Calculated properties

Crystal	Space group	Case	Theory	Remark	Result
YIrPtSi$_2$	P4/nmm, #129	neutral Pt antisite on the Ir site, 40-atom simulation cell, with respect to the elemental phases	vdW-DF	doubtful: it includes the strain energy of another functional's geometry	E$_f$ 0.34 eV
(11$\bar{2}$0)-oriented GaAl$_3$N$_2$P$_2$ surface	P3m1, #156	slab thickness = 8.7 Å	r2SCAN	-	ionization energy 5.28 eV
Ta$_4$Cr$_2$C$_3$	P3m1, #156	-	r2SCAN	-	density of states within about 0.4 eV of the Fermi energy 0.408 states/eV per atom
FePtNi$_2$	I4/mmm, #139	neutral Fe vacancy, 32-atom simulation cell, with respect to the elemental phases	HSE06	doubtful: it includes the strain energy of another functional's geometry	E$_f$ 1.60 eV
η-carbide-type Ti$_3$Cu$_3$O	-	-	r2SCAN-L	doubtful: it includes the strain energy of another functional's geometry	formation enthalpy -0.87 eV/atom
Sb$_{10}$Se$_3$	R$\bar{3}$m, #166	Br incorporated on the Se sublattice (6-fold site), 1 out of 12	rVV10	-	density of states within about 0.4 eV of the Fermi energy 0.228 states/eV per atom
Sc$_4$CSeS$_2$	Cmmm, #65	-	HSE06	-	calculated electronic band gap 0.00 eV
Hf$_2$PdAl$_3$	P6$_3$/mmc, #194	-	r2SCAN+rVV10	-	density of states within about 0.4 eV of the Fermi energy 0.737 states/eV per atom